Ga dangling bond (backed by two As and one O) with Mg in place of the Ga near the interface of Al2O3 on cation-terminated In0.5Ga0.5As(001), 0.3 Å into the In0.5Ga0.5As from interface 2, the lower cation-terminated (001) face of In0.5Ga0.5As against Al2O3 | HSE06 (remark: one site in one model; the defect moves or rebonds away from this site) | net spin polarization N↑ − N↓ in charge state 0 0.00 μ_B | shortest bond length of the Mg atom, to O, charge state 0 1.941 angstrom | IAO charge of the Mg atom, charge state 0 1.55 e
alpha-quartz GeO2 (P3121), interstitial Mo, in the lowest form on its migration path | PBEsol (remark: a rival form or path lies close; not checked against measurements) | defect relaxation volume in charge state +2 at E_F = E_VBM 23.7 Å³ | relaxation volume at charge +2, Fermi level at the bottom of the conduction band 33.7 Å³
amorphous In-Zn-O with In:Zn = 2:1, O atom (bonded to 2 In and 2 Zn; 3.78 Å from the defect) at an O vacancy (charge +2; the missing O was bonded to 2 In and 1 Zn; nearest metals In at 2.4 Å, Zn at 2.6 Å, In at 2.8 Å, In at 3.0 Å and In at 3.1 Å) | HSE06 on r2SCAN geometries (remark: such values missed their lab check; a learned potential made the glass) | ¹⁷O quadrupole coupling constant (C_Q) 2.35 MHz
monoclinic HfO2, (Ta_Hf–Ba_Hf) defect complex, net spin 0 μB at charge +1 and 1 μB at charge 0 | HSE06 + one-dimensional multiphonon theory (remark: one charge is never the lowest (negative U); the host also self-traps holes; from an extrapolated curve; such values missed their lab check badly, and real capture can be far faster) | hole capture cross section by direct multiphonon emission at 300 K for the defect in charge state 0 3.3e-18 cm² | hole capture cross section by direct multiphonon emission at 150 K for the defect in charge state 0 2e-19 cm² | hole capture cross section by direct multiphonon emission at 450 K for the defect in charge state 0 1.2e-17 cm² | hole capture coefficient C_p at 300 K by direct multiphonon capture, initial charge state 0 2.2e-11 cm³/s | thermal activation energy of σ_p near 300 K, hole capture by the defect in charge state 0 0.10 eV
monoclinic ordered Ga0.125Al0.875N (Cm), point defect Pd_i, an ordered alloy | DD-RSH-CAM (remark: a lower state may be missing; not converged with the cell's size; less sure for a partly filled d or f shell; this method missed its lab check) | donor level (1+/0) above E_v 2.40 eV | donor level (1+/0) below E_c 3.59 eV | transition level (0/2−) above E_v 5.54 eV | transition level (0/2−) below E_c 0.45 eV
bare (110)-oriented tungsten surface, Zn atom (bonded to 4 W of the surface) of the adsorbed product of the step ZnEt* → Zn* + Et* (earlier: ZnEt2 dissociates at its bond to Et), coverage 0.88 per nm² | r2SCAN+rVV10 (remark: the product may have lower forms) | smallest r(Zn–W) to a substrate atom 2.56 angstrom | maximum Zn–W bond distance to the substrate 2.98 angstrom | height z (z = 0 at the top heavy atom of the adsorbate-free surface) 2.0 angstrom
amorphous In-Ga-Zn oxide (In:Ga:Zn = 1:2:1), O atom (bonded to 1 In and 2 Ga; 2.91 Å from the defect) at an O vacancy (charge 0; the missing O was bonded to 2 Ga and 1 Zn; nearest metals Ga at 1.6 Å, Ga at 1.9 Å, Zn at 2.6 Å, Ga at 3.0 Å and Ga at 3.1 Å) | r2SCAN (remark: such values missed their lab check; a learned potential made the glass) | ¹⁷O quadrupole coupling constant (C_Q) 3.95 MHz | electric-field-gradient (EFG) asymmetry η 0.82
reaction AlClI3* → AlI3* + Cl* on Al-terminated D023-ZrAl3(110) | rev-vdW-DF2 (remark: this method puts whole depositions too far uphill) | reaction energy relative to isolated adsorbed species, without coadsorbate interactions -1.11 eV
aqueous oxidation of the Si-Si bond of SiF3-SiH2CH3 (a cluster model of carbon-doped silicon) by peracetic acid, 3 further explicit waters, etchant at 1 mol/L, multistep oxidation | PBE0-D3(BJ)/SMD//B3LYP-D4 (remark: this method missed its lab check) | Δ‡G at 25 °C (greatest increase from the reactants or any preceding local minimum) 44.2 kJ mol⁻¹ | log10 of the per-bond transition state theory rate in s⁻¹ at 25 °C in 1 M etchant 5.0
shorted FeCAP made of (111)-oriented Pca21 HfO2 and Ru(0001) electrodes, 6 cation planes thick, hcp Ru strained to fit the film, abrupt single-domain model, polarization counted from cubic fluorite, with 1/2 O removed and 1/2 N added for each outermost cation at its top interface, at the top electrode | r2SCAN+rVV10 (remark: this method missed its lab check; includes any change in the interface's bonding) | Φ_n(P away from electrode) − Φ_n(P toward electrode) 0.10 eV | effective screening length λ_eff 0.014 angstrom
InAlP2 (space group P-4m2) in which Si replaces 6.25% of the In atoms (6.8×10²⁰ cm⁻³), ordered alloy, periodic array of neutral dopants, at the undoped r2SCAN lattice, no spin-orbit coupling | LAK on r2SCAN geometries (remark: the same calculation in HSE06 missed its lab check) | free-carrier optical mass for light polarised along c (rigid-band host, equal electron concentration) 0.363 m_e | optical effective mass normal to c of the undoped host at the same electron density in the rigid-band approximation 0.534 m_e
OH-terminated α-cristobalite SiO2(101) with 4.9 OH nm⁻² as single silanols, reaction O-SiHCl2* + OH → O-SiCl2* + H2O (hydrogen abstraction by a radical; following O-H* + SiHCl3 → O-SiHCl2* + HCl; the grafted Si is bonded to one O of the surface), 1.63 nm² cell | r2SCAN+rVV10 (remark: not checked against measurements; a higher saddle may lie on the way; depends by tenths of an eV on whether the radical is hydrogen-bonded; depends on whether the radical takes a hydrogen bond; the saddle covers only a later part of the step; the saddle covers only part of the step) | reverse energy barrier from the product state before desorption 1.11 eV
transformation of surface-bound Hf(NH3)F3 into surface-bound Hf(NH2)(HF)F2 on the hafnium/nitrogen-terminated (100) face of HfN | optB88-vdW//rev-vdW-DF2 (remark: this method puts whole depositions too far uphill) | reaction energy relative to isolated adsorbed species, without coadsorbate interactions 1.58 eV
OH-terminated β-Ga2O3(010) with 5.8 terminal and 5.8 bridging hydroxyls per nm², Hf atom (in C8H26HfN4; bonded to 4 N, and to 2 O of the surface) of reacted Hf(NMe2)4 (turned into C8H26HfN4 (with H2 from the slab, on O)), coverage 0.73 per nm² | r2SCAN ΔSCF on r2SCAN+rVV10 geometries (remark: its lab check passed, but had no case like this; its calibration, in a metal, may not carry over; other products may be lower; less sure for a transition metal in a compound) | E_B(Hf 4f7/2) (adsorbate-free surface E_vac = 0, calibrated to one experimental line) 21.45 eV
pre-reaction complex of the gas-phase ligand exchange HfHCl3 + AlH3 → HfH2Cl2 + AlH2Cl, singlet | ωB97X-D3(BJ) | Hf–Cl distance (bond broken in the reaction) 2.33 angstrom | Mayer bond order of the Hf–Cl bond broken in the reaction 1.15 | Al–H distance (bond broken in the reaction) 1.66 angstrom | Mayer bond order of the Al–H bond broken in the reaction 0.59 | distance between the Hf and H atoms that become bonded in the reaction 2.10 angstrom | Mayer bond order of the Hf–H bond formed in the reaction 0.35
SiCl2F adsorbed on the Si/Ti-terminated Ti5Si3(0001) surface | rev-vdW-DF2 (remark: this method missed its lab check; the program warned about an electronic state) | energy of formation from HF(g), SiH4(g), HCl(g) and H2(g) -5.20 eV